Calculated properties

Compound & System & Theory & Remark & Greatest force pulling the fragment of 1 Al and 1 Cl back [eV/Å] & Rise of the fragment of 1 Al and 1 Cl at the greatest force [Å] & Angle of its flight from the normal (as the fragment of 1 Al and 1 Cl comes clear) [degrees] & Kinetic energy of its lateral motion (as the fragment of 1 Al and 1 Cl comes clear) [eV] & Kinetic energy of its rotation and vibration (as the fragment of 1 Al and 1 Cl comes clear) [eV] & Kinetic energy of the slab (as the fragment of 1 Al and 1 Cl comes clear) [eV] \\
\hline
reconstructed OH-terminated amorphous Al$_2$O$_3$ surface with 0.9 HCl/nm² added & recoil ejection of AlCl from the surface, kick along the outward normal to the group fragment of 1 Al and 1 Cl as a whole, which has 4 Al-O bonds to the surface and whose Al lies 2.50 Å below the highest atom, 1.11 nm² cell at 0 K, one trajectory after a recoil of 20.39 eV & r2SCAN molecular dynamics & a learned potential made the glass & 7.66 & 1.38 & 8 & 0.06 & 0.13 & 2.02 \\